First-principles data

| formula | space group | theory | remark | energy of mixing from Ti3Mo2Rh and Ti3W2Rh in the P4/mmm structure [meV/atom] |
|---|---|---|---|---|
| Ti6MoW3Rh2 | I4mm | MS2 | doubtful: it includes the strain energy of another functional's geometry | -0.170 |